DFT results

- AlGaIn4N3As3 (Cm), at 5 GPa: HSE06 density of states within about 0.4 eV of the Fermi level 0.099 states/eV per atom
- FeWB2 (Pnma), +2% [001] uniaxial strain, lateral dimensions fixed: PBEsol density of states within about 0.4 eV of the Fermi level 0.495 states/eV per atom, energy relative to the unstrained cell 4.761 meV/atom, uniaxial stress, positive in tension 8.282 GPa
- RuCoNiAl3 (P3m1): PBEsol density of states within about 0.4 eV of the Fermi level 0.438 states/eV per atom
- Zn2Ag3Cu3Ba8 (P1): LDA density of states within about 0.4 eV of the Fermi level 0.685 states/eV per atom
- Al6In2N5As3 (P3m1): r²SCAN density of states within about 0.4 eV of the Fermi level 0.141 states/eV per atom
- VTaRu2O8 (Imm2), +2.4% (010) biaxial strain, out-of-plane dimension fixed: r²SCAN density of states within about 0.4 eV of the Fermi level 0.451 states/eV per atom, mean in-plane stress, positive in tension 13.49 GPa
- Ni3Ir8 (C2/m), +0.75% [001] uniaxial strain: r²SCAN density of states within about 0.4 eV of the Fermi level 1.157 states/eV per atom, energy relative to the unstrained cell 0.763 meV/atom, uniaxial stress, positive in tension 2.524 GPa
- Sn2C13Si (P3m1): PBEsol density of states within about 0.4 eV of the Fermi level 0.143 states/eV per atom
- Al8AsPS4 (Amm2): vdW-DF-C09 density of states within about 0.4 eV of the Fermi level 0.237 states/eV per atom
- Mo2Ta (P6_3/mmc): HSE06 density of states within about 0.4 eV of the Fermi level 0.652 states/eV per atom
- TaPtSi (Pnma): WC density of states within about 0.4 eV of the Fermi level 0.522 states/eV per atom
- Ni3Co2Si10 (Immm), under biaxial strain of +2.4% in the (001) plane: PBEsol density of states within about 0.4 eV of the Fermi level 0.202 states/eV per atom, energy relative to the unstrained cell 14.23 meV/atom, mean in-plane stress, positive in tension 7.104 GPa
- Mn4FeRu3Ni4Ga4 (P-43m), +0.75% uniaxial strain along [111]: PBEsol density of states within about 0.4 eV of the Fermi level 0.695 states/eV per atom, spin polarisation near the Fermi level 49.49 %, largest spin moment on one atom 3.016 μB, energy relative to the unstrained cell 0.666 meV/atom, uniaxial stress, positive in tension 2.332 GPa
- NbWTa2Se8 (P-6m2): r²SCAN+D3(BJ) density of states within about 0.4 eV of the Fermi level 0.517 states/eV per atom
- VTa2HfO8 (C222): MS2 density of states within about 0.4 eV of the Fermi level 0.249 states/eV per atom, spin polarisation near the Fermi level 79.46 %, largest spin moment on one atom 2.373 μB
- PtSiGe (I-4): TM density of states within about 0.4 eV of the Fermi level 0.340 states/eV per atom
- PtMn (P4/mmm), +2.25% uniaxial strain along [100]: PBEsol (remark: doubtful: the run may have ended in a false, metastable or unconverged electronic or spin state) density of states within about 0.4 eV of the Fermi level 0.613 states/eV per atom, largest spin moment on one atom 3.555 μB [observed: unstrained PtMn (P4/mmm): ordered moment = 4.3 μB (for Mn, atomically ordered)]
- Pt8SbP2 (C2/m): r²SCAN density of states within about 0.4 eV of the Fermi level 0.391 states/eV per atom
- Sn2InPd3Sb6 (R-3): r²SCAN+rVV10 density of states within about 0.4 eV of the Fermi level 0.504 states/eV per atom
- InAl3Ru2Ag (Amm2), +3.6% (001) biaxial strain, out-of-plane dimension fixed: PBEsol density of states within about 0.4 eV of the Fermi level 0.470 states/eV per atom, energy relative to the unstrained cell 35.64 meV/atom, mean in-plane stress, positive in tension 9.518 GPa
- MoTaSSe3 (P-3m1), at 8 GPa: HSE06+D3(BJ) density of states within about 0.4 eV of the Fermi level 0.287 states/eV per atom, shear modulus (Hill average) 61.38 GPa, Young's modulus (Hill average) 155.4 GPa, elastic constant C11 242.1 GPa, elastic constant C12 78.66 GPa, elastic constant C13 42.66 GPa
- IrNbPb2O6 (P4/mmm), 33% unlike-species pairs, P4/mmm ordering: PBEsol density of states within about 0.4 eV of the Fermi level 0.262 states/eV per atom, energy relative to the Fm-3m order 62.60 meV/atom
- Ni3RuY4 (I4/mmm), under biaxial strain of +1.5% in the (001) plane: SG4 density of states within about 0.4 eV of the Fermi level 0.647 states/eV per atom
- CrTe (I-4m2): r²SCAN-L (remark: not the ground state) density of states within about 0.4 eV of the Fermi level 0.420 states/eV per atom, largest spin moment on one atom 3.708 μB [observed: CrTe (NiAs type, P63/mmc): ordered moment = 2.45 μB (for Cr)]